* trigonal Ag2FeGaO4 (#164): r2SCAN+U rms displacement at 298 K (O, c) 0.072 Å, rms displacement at 298 K (O, perpendicular to c) 0.076 Å
* triclinic Ba3P4O13 (#2): DFT (r2SCAN) rms displacement at 298 K (O, a) 0.126 Å, rms displacement at 298 K (O, b) 0.117 Å, rms displacement at 298 K (O, c) 0.128 Å
* rhombohedral Sc3In3HfSe8 (#166): r2SCAN+rVV10 rms displacement at 298 K (Se, c) 0.104 Å, rms displacement at 298 K (Se, perpendicular to c) 0.093 Å
* monoclinic BaHf2O5 (#12): DFT (r2SCAN) rms displacement at 298 K (Ba, a) 0.132 Å, rms displacement at 298 K (Ba, b) 0.078 Å, rms displacement at 298 K (Ba, c) 0.096 Å, rms displacement at 298 K (Hf, a) 0.063 Å, rms displacement at 298 K (Hf, b) 0.056 Å, rms displacement at 298 K (Hf, c) 0.068 Å
* monoclinic LaNiF5 (#15): r2SCAN+U rms displacement at 298 K (F, a) 0.153 Å, rms displacement at 298 K (F, b) 0.156 Å, rms displacement at 298 K (F, c) 0.152 Å
* orthorhombic MnGaAlO4 (#63): r2SCAN+U rms displacement at 298 K (Mn, a) 0.081 Å, rms displacement at 298 K (Mn, b) 0.075 Å, rms displacement at 298 K (Mn, c) 0.076 Å, rms displacement at 298 K (Ga, a) 0.082 Å, rms displacement at 298 K (Ga, b) 0.065 Å, rms displacement at 298 K (Ga, c) 0.073 Å
* triclinic Sr3P4O13 (#2): DFT (r2SCAN) rms displacement at 298 K (O, a) 0.112 Å, rms displacement at 298 K (O, b) 0.110 Å, rms displacement at 298 K (O, c) 0.113 Å
* Ca2TiSnSi2O10 (P-1): DFT (r2SCAN) rms displacement at 298 K (Sn, a) 0.063 Å, rms displacement at 298 K (Sn, b) 0.060 Å, rms displacement at 298 K (Sn, c) 0.056 Å, rms displacement at 298 K (Si, a) 0.060 Å, rms displacement at 298 K (Si, b) 0.057 Å, rms displacement at 298 K (Si, c) 0.067 Å
* tetragonal NiGa2O4 (#91): r2SCAN+U rms displacement at 298 K (Ni, c) 0.061 Å, rms displacement at 298 K (Ni, perpendicular to c) 0.060 Å, rms displacement at 298 K (Ga, c) 0.059 Å, rms displacement at 298 K (Ga, perpendicular to c) 0.059 Å, rms displacement at 298 K (O, c) 0.067 Å, rms displacement at 298 K (O, perpendicular to c) 0.066 Å
* monoclinic K2ThSeS2 (#12): r2SCAN+rVV10 rms displacement at 298 K (Se, a) 0.110 Å, rms displacement at 298 K (Se, b) 0.099 Å, rms displacement at 298 K (Se, c) 0.108 Å, rms displacement at 298 K (S, a) 0.105 Å, rms displacement at 298 K (S, b) 0.111 Å, rms displacement at 298 K (S, c) 0.107 Å
* Mg2SnVO6 (P1): r2SCAN+U rms displacement at 298 K (Mg, a) 0.068 Å, rms displacement at 298 K (Mg, b) 0.069 Å, rms displacement at 298 K (Mg, c) 0.073 Å, rms displacement at 298 K (Sn, a) 0.054 Å, rms displacement at 298 K (Sn, b) 0.055 Å, rms displacement at 298 K (Sn, c) 0.057 Å
* Sr3ScRhO6 (R-3c): DFT (r2SCAN) rms displacement at 298 K (O, c) 0.074 Å, rms displacement at 298 K (O, perpendicular to c) 0.082 Å